| crystal | system | functional | remark | result |
|---|---|---|---|---|
| Ni in place of one Si atom 4.4 Å below the Si-terminated C54-TiSi2(111) surface | axes a < b < c | r²SCAN+rVV10 on rescaled rev-vdW-DF2 geometries | the same calculation in rev-vdW-DF2 missed its lab check on pure metals; the clean surface is partly reconstructed | substitutional defect formation energy E_f (μ_Ni from ferromagnetic bulk Ni, μ_Si from bulk Si) 0.72 eV |
| Cl in place of one Si atom in the top plane of the Si-terminated hexagonal MoSi2(10-11) surface | Cl does not stay on-site when relaxed | rev-vdW-DF2 | this method missed its lab check on pure metals; metastable, as the impurity lies lower away from the site | E_f(Cl_Si) vs. HCl(g) − 0.5 H2(g) and solid Si -0.26 eV; segregation energy ΔE_seg referenced to a like site 4.5 Å beneath the surface (negative values favour this site) -4.28 eV |
| substitutional Pt at a site 4.6 Å below the Mo(100) surface | - | rev-vdW-DF2 | this method missed its lab check on pure metals | formation energy of substitutional Pt on the Mo site (referenced to the elemental solids) 0.15 eV |
| Ga in place of one Al atom 5.8 Å below the Al-terminated RuAl(100) surface | - | r²SCAN+rVV10 on rescaled rev-vdW-DF2 geometries | the same calculation in rev-vdW-DF2 missed its lab check on pure metals | substitution energy of Ga for Al (Ga referenced to gas-phase GaH3 minus 3/2 H2, Al to solid Al) -0.82 eV |
| Ni/Si-terminated NiSi(111) slab with As substituted for one of its top-layer Si atoms | b < a < c setting | RPBE on rescaled rev-vdW-DF2 geometries | the same calculation in rev-vdW-DF2 missed its lab check on pure metals | substitution energy of As for Si (As referenced to gas-phase AsH3 minus 3/2 H2, Si to solid Si) -0.91 eV; segregation energy ΔE_seg referenced to a like site 4.9 Å beneath the surface (negative values favour this site) -1.24 eV |
| ferromagnetic Ni(100) slab with one Ge-for-Ni substitution 5.2 Å below the surface | - | rev-vdW-DF2 | this method missed its lab check on pure metals | energy to replace one nickel atom with germanium, using solid germanium and ferromagnetic solid nickel as reservoirs -0.89 eV |
| I-substituted Ru(0001) (one host atom replaced in the top layer) | I does not stay on-site when relaxed | BEEF-vdW on rescaled rev-vdW-DF2 geometries | the same calculation in rev-vdW-DF2 missed its lab check on pure metals | E_f(I_Ru) vs. HI(g) − 0.5 H2(g) and solid Ru -0.87 eV; segregation energy ΔE_seg referenced to a like site 4.2 Å beneath the surface (negative values favour this site) -4.52 eV |
| substitutional Br at a site 3.6 Å below the Cu(100) surface | - | BEEF-vdW on rescaled rev-vdW-DF2 geometries | the same calculation in rev-vdW-DF2 missed its lab check on pure metals | E_f(Br_Cu) vs. HBr(g) − 0.5 H2(g) and solid Cu 2.25 eV; segregation energy ΔE_seg referenced to a like site 5.4 Å beneath the surface (negative values favour this site) 0.09 eV |
| Ga_Ru in RuSi(110) (CsCl type, Ru/Si termination, depth 0.2 Å) | - | BEEF-vdW on rescaled rev-vdW-DF2 geometries | the same calculation in rev-vdW-DF2 missed its lab check on pure metals | substitution energy of Ga for Ru (Ga referenced to gas-phase GaH3 minus 3/2 H2, Ru to solid Ru) -0.13 eV; segregation energy ΔE_seg referenced to a like site 4.2 Å beneath the surface (negative values favour this site) -2.07 eV |
| one zinc atom incorporated on the cobalt sublattice of CoAl at 0.2 Å below the Al/Co-terminated (110) face | - | r²SCAN+rVV10 on rescaled rev-vdW-DF2 geometries | the same calculation in rev-vdW-DF2 missed its lab check on pure metals; the slab may have a lower magnetic state | energy to replace one cobalt atom with zinc, using solid zinc and ferromagnetic solid cobalt as reservoirs -0.21 eV; segregation energy ΔE_seg referenced to a like site 4.1 Å beneath the surface (negative values favour this site) -1.89 eV |
| one Pt solute atom at a top-plane substitutional site of the Rh(211) stepped surface | - | BEEF-vdW on rescaled rev-vdW-DF2 geometries | the same calculation in rev-vdW-DF2 missed its lab check on pure metals | formation energy of substitutional Pt on the Rh site (referenced to the elemental solids) -0.42 eV; segregation energy ΔE_seg referenced to a like site 4.5 Å beneath the surface (negative values favour this site) -0.38 eV |
| Sc in place of one Si atom in the top plane of the Si-terminated CoSi2(111) surface | - | BEEF-vdW on rescaled rev-vdW-DF2 geometries | the same calculation in rev-vdW-DF2 missed its lab check on pure metals; the thin clean slab is slightly more stable with its upper planes slid | formation energy of substitutional Sc on the Si site (referenced to the elemental solids) -0.45 eV; segregation energy ΔE_seg referenced to a like site 6.1 Å beneath the surface (negative values favour this site) -0.80 eV |
| Ag in place of one Ir atom 4.4 Å below the Ir(111) surface | - | BEEF-vdW on rescaled rev-vdW-DF2 geometries | the same calculation in rev-vdW-DF2 missed its lab check on pure metals | formation energy of substitutional Ag on the Ir site (referenced to the elemental solids) 1.64 eV |
| Co/Si-terminated CoSi(100) slab with H substituted for one of its top-layer Si atoms | H sits at the side of the vacancy, whose formation is included | BEEF-vdW on rescaled rev-vdW-DF2 geometries | the same calculation in rev-vdW-DF2 missed its lab check on pure metals; the clean slab may be magnetic; run without spin, though it may be magnetic | substitution energy (H taken from gaseous ½ H2, Si returned to solid Si) 1.72 eV |
| Ge in place of one Si atom 1.4 Å below the Si-terminated MnP-type RhSi(011) surface | axes b < a < c | r²SCAN+rVV10 on rescaled rev-vdW-DF2 geometries | the same calculation in rev-vdW-DF2 missed its lab check on pure metals | formation energy of substitutional Ge on the Si site (referenced to the elemental solids) 0.61 eV; segregation energy ΔE_seg referenced to a like site 4.2 Å beneath the surface (negative values favour this site) -0.03 eV |
| Sn in place of one W atom 3.1 Å below the W(100) surface | - | BEEF-vdW on rescaled rev-vdW-DF2 geometries | the same calculation in rev-vdW-DF2 missed its lab check on pure metals | Sn-for-W substitution energy vs. α-Sn(s) and W(s) 1.80 eV; segregation energy ΔE_seg referenced to a like site 4.6 Å beneath the surface (negative values favour this site) -0.44 eV |
| In_Al in NiAl(110) (Al/Ni-terminated, site depth 4.2 Å) | - | r²SCAN+rVV10 on rescaled rev-vdW-DF2 geometries | the same calculation in rev-vdW-DF2 missed its lab check on pure metals | substitution energy of In for Al (In referenced to gas-phase InH3 minus 3/2 H2, Al to solid Al) -0.48 eV |
| single Zn-for-Ta substitution 3.3 Å under the terminating Si plane of TaSi2(10-12) | - | RPBE on rescaled rev-vdW-DF2 geometries | the same calculation in rev-vdW-DF2 missed its lab check on pure metals | formation energy of substitutional Zn on the Ta site (referenced to the elemental solids) 3.10 eV; segregation energy ΔE_seg referenced to a like site 4.2 Å beneath the surface (negative values favour this site) -0.50 eV |
| W in place of one Ir atom 0.6 Å below the Si-terminated IrSi(011) surface | axes b < a < c | RPBE on rescaled rev-vdW-DF2 geometries | the same calculation in rev-vdW-DF2 missed its lab check on pure metals | formation energy of substitutional W on the Ir site (referenced to the elemental solids) 2.15 eV; segregation energy ΔE_seg referenced to a like site 3.5 Å beneath the surface (negative values favour this site) 0.47 eV |
| W_Al in RhAl(110) (Al/Rh-terminated, site depth 2.2 Å) | - | r²SCAN+rVV10 on rescaled rev-vdW-DF2 geometries | the same calculation in rev-vdW-DF2 missed its lab check on pure metals | formation energy of substitutional W on the Al site (referenced to the elemental solids) 2.90 eV; segregation energy ΔE_seg referenced to a like site 4.3 Å beneath the surface (negative values favour this site) -0.72 eV |
| Zn in place of one Al atom in the top plane of the Al/Ir-terminated IrAl(110) surface | - | rev-vdW-DF2 | this method missed its lab check on pure metals | formation energy of substitutional Zn on the Al site (referenced to the elemental solids) 1.14 eV; segregation energy ΔE_seg referenced to a like site 4.4 Å beneath the surface (negative values favour this site) -0.21 eV |